Computed values

At the HSE06 hybrid DFT level, S on the O site (5-fold site) in Sr₂MgTeO₆ (C2/m) (1 in every 24 substituted) shows a substitution energy of 3.9 eV.
At the DFT (PBEsol) level, Ir on the Rh site in YRuRh₂C (yttrium ruthenium rhodium carbide) (Cmmm) (1 in every 12 substituted) shows a substitution energy of 0.3 eV.
According to mBEEF, I on the At site in FrAt (Pm-3m) (1 in every 16 substituted) has a substitution energy of -0.1 eV.
According to DFT (PBEsol), Zn on the Cd site in CdB₂GeO₆ (R-3) (1 in every 4 substituted) has a substitution energy of 0.0 eV.
At the HSE06 hybrid DFT level, Fe on the Ru site in intermetallic Ta₆VRu (I4/mmm) (1 in every 4 substituted) shows a substitution energy of 2.5 eV.
According to OFR2, Sn on the Bi site in LaCu₂BiO₂Te₂ (P4mm) (1 in every 4 substituted) (remark: doubtful: it includes the strain energy of another functional's geometry) has a substitution energy of -0.3 eV.
At the r2SCAN meta-GGA level, Co on the Zn site in stannite-type Cu₂ZnSiTe₄ (1 in every 4 substituted) shows a substitution energy of 1.0 eV.
According to r2SCAN+SOC, Pt on the Ru site in LaRuSi₂ (lanthanum ruthenium silicide) (P2₁/m) (1 in every 8 substituted) (remark: doubtful: it includes the strain energy of another functional's geometry) has a substitution energy of -0.6 eV.
At the PET-OMat-S (machine-learned potential) level, Ru on the Ir site in intermetallic MgNbIrNi (F-43m) (1 in every 8 substituted) shows a substitution energy of 0.7 eV.
According to N12, Ru substituting for Co in MnCo2Al (Fm-3m) (1 in 16) (remark: doubtful: it includes the strain energy of another functional's geometry) has a substitution energy of 0.4 eV.
At the DFT (PBEsol) level, In on the Sn site in intermetallic La₉AlSn₂ (P4/mmm) (1 in every 4 substituted) shows a substitution energy of 0.8 eV.
According to r2SCAN+rVV10, Ru on the Cr site in cubic Laves phase NbCr₂ (1 in every 16 substituted) has a substitution energy of -0.4 eV.
According to MS-PBEl, Re on the Nb site in Sr₂AlNbO₆ (strontium aluminum niobium oxide) (Fm-3m) (1 in every 4 substituted) (remark: doubtful: it includes the strain energy of another functional's geometry) has a substitution energy of 5.8 eV.
According to vdW-DF3-opt1, Pt on the Ir site (site 1 of 3) in Sr₂MgIr₄Sb₃ (strontium magnesium iridium antimonide) (C222) (1 in every 12 substituted) (remark: doubtful: it includes the strain energy of another functional's geometry) has a substitution energy of -0.4 eV.
At the DFT (PBEsol) level, S on the O site (next to 4 V) in V₂Si₂O₇ (Fd-3m) (1 in every 28 substituted) shows a substitution energy of 4.7 eV.
According to PET-OMat-S (machine-learned potential), Co on the Ni site in intermetallic MoNiAl₁₀ (R-3) (1 in every 4 substituted) has a substitution energy of -0.1 eV.
According to r2SCAN+SOC, Ta on the Ti site in intermetallic TiPtCu₄ (F-43m) (1 in every 4 substituted) has a substitution energy of 0.6 eV.
At the r2SCAN meta-GGA level, Ni on the Ga site (site 2 of 6) in Ga₃AlP₃Sb (P3m1) (1 in every 18 substituted) shows a substitution energy of 0.1 eV.
At the DFT-LDA level, Sn on the Ge site in GeSi₁₁ (R3) (1 in every 4 substituted) (remark: doubtful: it includes the strain energy of another functional's geometry) shows a substitution energy of 0.4 eV.
At the DFT (PBEsol) level, Pb on the Cu site in K₂CuNiF₆ (potassium copper nickel fluoride) (I4/mmm) (1 in every 4 substituted) (remark: doubtful) shows a substitution energy of -0.7 eV.
According to DFT-LDA, Pt on the Fe site in Ta₄FeP (tantalum iron phosphide) (P4/mcc) (1 in every 4 substituted) (remark: doubtful: it includes the strain energy of another functional's geometry) has a substitution energy of -0.3 eV.
At the r2SCAN+SOC level, C on the Si site in ε-FeSi-type NiSi (1 in every 16 substituted) shows a substitution energy of 3.6 eV.
According to rev-vdW-DF2, Ti substituting for Nb (next to 2 Au and 12 Nb) in Nb3Au2 (I4/mmm) (1 in 15) (remark: doubtful: it includes the strain energy of another functional's geometry) has a substitution energy of 0.1 eV.
At the MACE-MPA-0 (machine-learned potential) level, Mn on the Fe site in intermetallic FePt₃ (P4/mmm) (1 in every 8 substituted) shows a substitution energy of -0.6 eV.